3.12 cat.% Ca-doped tetragonal HfO₂ (P42/nmc) with 1.56% compensating plus 1.56% uncompensated vacancies on the O sites, unstressed, disorder represented by a single Hf₃₁CaO₆₂ quasirandom cell by r2SCAN+rVV10 (remark: this method missed its lab check; the tetragonal cell is distorted, and is tetragonal only on average) -> energy difference from the polar Pca2_1 phase, E − E(Pca2_1) 50.5 meV per formula unit
β-Si3N4(0001) with 6.0 NH2 and 6.0 NH per nm², band of the bend of NH bonded to two Si (mixed with the torsion of NH2 bonded to Si; the 4th highest in wavenumber of 4 such; one mode per cell) at the reacting site before the step N-HfCl3* + NH3 → N-HfCl2(NH2)* + HCl (earlier: HfCl4 binds at N-H and loses Cl as HCl), 1.5 nm² cell by r2SCAN+rVV10 -> contribution of the assigned motion to the band 54 %
α-cristobalite SiO2(101) with 4.9 single silanols per nm², reaction O-Hf(C5H5)(NMe2)2* → O-Hf(C5H5)(NMeCH2)* + HNMe2 (hydrogen transfer between ligands; following O-H* + HfCp(NMe2)3 → O-Hf(C5H5)(NMe2)2* + HNMe2; the grafted Hf is bonded to one O of the surface), 1.63 nm² cell by transition-state theory on r2SCAN+rVV10 (remark: not checked against measurements) -> log₁₀ of the first-order rate constant for barrier crossing at 100 °C, in s⁻¹ -6.2, log₁₀ of the first-order rate constant for barrier crossing at 200 °C, in s⁻¹ -2.2, log₁₀ of the first-order rate constant for barrier crossing at 300 °C, in s⁻¹ 0.5, log₁₀ of the first-order rate constant for barrier crossing at 400 °C, in s⁻¹ 2.3
hydroxylated monoclinic HfO2(-111), with 2.3 terminal OH and 2.3 bridging OH per nm², band of the antisymmetric C-H stretch of CH3 bonded to Si (6 modes per cell) at the reacting site after the step O-H* + SiMe3Cl → O-SiMe3* + HCl, 1.3 nm² cell by GGA-PBEsol (remark: not checked against measurements; the product may have lower forms; rough, from few k-points) -> IR band intensity per simulation cell (sum over both field directions parallel to the surface) 25 km/mol
single Pd adatom on one-layer MoS₂ by rev-vdW-DF2 (remark: the same calculation in r2SCAN+rVV10 missed its lab check on metal adatoms) -> E_ads (vs. isolated atom, negative = bound) -2.337 eV
breaking of the Ge-Si bond in a cluster model of SiGe, GeH(GeH₃)(SiH₃)-SiH₃, on reaction with OH⁻ in the aqueous phase, with 3 extra water molecules treated explicitly, 1 mol L⁻¹ etchant, direct pathway involving no adduct by ωB97M-V/SMD//B3LYP-D4 (remark: this method missed its lab check; the change with temperature is unreliable; ωB97M-V's barriers for Ge and SiGe are far above those from measured etch rates) -> largest free energy barrier at 80 °C measured from the reactants or any preceding minimum 136.8 kJ mol⁻¹, log10 k (Eyring, per bond, k in s⁻¹, 80 °C, 1 M etchant) -7.4
clean Ru(0001), C atom (bonded to 3 H and N; one of 2 alike) of intact adsorbed HNMe2, coverage 0.99 × 10¹⁴ cm⁻² by RPBE ΔSCF on r2SCAN+rVV10 geometries (remark: not checked against measurements) -> core-level C 1s binding-energy shift (relative to C bonded to 3 H and N in gaseous HNMe2, after adding the adsorbate-free surface's work function) -0.94 eV
otherwise H-terminated Si(110), band of the Si-H stretch of SiH bonded to three Si (2 modes per cell) at the reacting site before the step AsH3(g) → AsH2* + H* (at two bonded surface atoms (bare Si and bare Si)), 1.3 nm² supercell by GGA-PBEsol -> intensity-weighted average harmonic wavenumber 2081 1/cm
non-crystalline InGaZnO₄ formed by cooling at 3 kelvin per picosecond, O atom (bonded to 2 In and 1 Zn; to 2 In and 2 Zn without the defect; 2.47 Å from the defect) at an O vacancy (charge +2; the missing O was bonded to 3 In; nearest metals In at 1.9 Å, In at 2.3 Å, In at 2.3 Å, Ga at 3.0 Å and Ga at 3.5 Å) by r2SCAN meta-GGA (remark: such values missed their lab check; a learned potential made the glass) -> ¹⁷O NMR quadrupolar coupling parameter C_Q 5.84 MHz, electric field gradient asymmetry parameter 0.07
Mo (space group Im-3m, cubic), substitutional Te (Te_Mo) by r2SCAN meta-GGA -> defect relaxation volume (216-site supercell) 4.0 Å³, d_min(defect–Mo) 2.79 Å, QTAIM charge of the Te defect atom -0.68 e
MgAl₂O₄ spinel (space group Fd-3m, cubic), F at an interstitial site (Fᵢ) by G₀W₀@r2SCAN + r2SCAN relaxation energies (remark: a lower state may be missing; the host's gap may be too narrow; the carriers probably lie mostly on the host's atoms; not converged with the cell's size; not checked against measurements) -> ε(+/-) − Ev 3.24 eV
Ti(OiPr)4 adsorbed on bare Ir(111), coverage 0.63 per nm², intact by rev-vdW-DF2 (remark: the same calculation in r2SCAN+rVV10 missed its lab check) -> Ead (negative values indicate attraction to the surface) -2.06 eV